1. MoMnC [P21/c]: r2SCAN meta-GGA maximum local magnetic moment 2.81 Bohr magnetons, net magnetization 0.00 T, absolute value of the spin polarization at E_F 0.00 %, energy change from FM to the most stable non-FM ordering -69 meV per magnetic atom
2. CuZrO3 [Pnma]: r2SCAN meta-GGA atomic volume 10.4 Å^3/atom
3. C1 Sn1 Sr1 [P21/c]: r2SCAN meta-GGA magnetic moment 0.00 Bohr magnetons per atom
4. ScZrNi2Si2 [P-6m2]: r2SCAN meta-GGA crystallographic density D_x 5.63 g/cm^3, cohesion energy 5.57 eV per atom, DOS at E_F 0.654 per eV per atom
5. O1 Pb3 Zr5 [P63/mcm]: r2SCAN meta-GGA crystallographic density D_x 9.83 g/cm^3, ΔE vs. competing phases 39 meV atom⁻¹, cohesion energy 5.31 eV per atom, DOS at E_F 0.60 per eV per atom
6. Ni3 Sc2 Si3 Zr1 [P-6m2]: the RPA on formation and cohesion (on r2SCAN's orbitals) (remark: from hcp Zr) ΔE_f^RPA -0.80 eV per atom
7. cyclododecasulfur (S), (101) surface: r2SCAN+D4 ionization potential 6.17 eV
8. Mn2 N3 Si1(001) surface [Cmc21]: r2SCAN meta-GGA surface energy 1.29 J/m²
9. Gd2 O5 Zr1 [Cmcm]: HSE06 hybrid DFT calculated direct gap E_g^dir 5.59 eV, calculated electronic band gap E_g with SOC included 5.46 eV
10. Cr [Im-3m], nonmagnetic calculation: r2SCAN meta-GGA formation enthalpy 0.26 eV per atom
11. Co1 N1 Sr1 [I4/mmm]: r2SCAN meta-GGA maximum local magnetic moment 1.57 Bohr magnetons, net magnetization 0.00 T, energy change from FM to the most stable non-FM ordering -57 meV per magnetic atom
12. Lu2 Ru6 Sn3 W1 [Immm]: r2SCAN meta-GGA shear elastic modulus 107 GPa, Young modulus 272 GPa